Simulation summary

formula  space group  system  theory  remark  result
Ta5N6  #193  Os_{i}  r2SCAN  -  Os Bader charge 0.97 e; local magnetic moment on Os 0 μB; relaxation volume 7.4 Å3; shortest osmium-nitrogen distance 2.11 Å; shortest osmium-tantalum distance 2.74 Å
silver  #225  Os_{Ag}  r2SCAN  -  Os Bader charge -0.18 e; local magnetic moment on Os 0.87 μB; relaxation volume -4.4 Å3; shortest osmium-silver distance 2.87 Å
molybdenum phosphide  #187  vacancy-assisted osmium migration, occupying the Mo lattice site, associated with a missing Mo atom  r2SCAN  a structure wasn't relaxed in its final electronic state  net atomic charge of Os from Bader analysis, lowest-energy state -0.03 e; magnetic moment of the osmium atom in the minimum-energy configuration 0 μB; ground-state relaxation volume -4.6 Å3; d_min(Os-P) in the lowest-energy configuration 2.45 Å; d_min(Os-Mo) in the lowest-energy configuration 3.14 Å
ZrSi2  Cmcm  Os on Si's site, the lowest of the inequivalent sites  r2SCAN  -  Os Bader charge -1.14 e; local magnetic moment on Os 0 μB; relaxation volume 2.3 Å3; shortest osmium-silicon distance 2.53 Å; shortest osmium-zirconium distance 2.82 Å
hafnium nitride  #225  Os_{Hf}  r2SCAN  -  Os Bader charge -0.15 e; local magnetic moment on Os 0 μB; relaxation volume 5.4 Å3; shortest osmium-nitrogen distance 2.01 Å; shortest osmium-hafnium distance 2.52 Å
IrAl  #221  Os_{Ir}  r2SCAN  -  Os Bader charge -2.46 e; local magnetic moment on Os 0 μB; relaxation volume -0.7 Å3; shortest osmium-aluminum distance 2.57 Å; shortest osmium-iridium distance 3.01 Å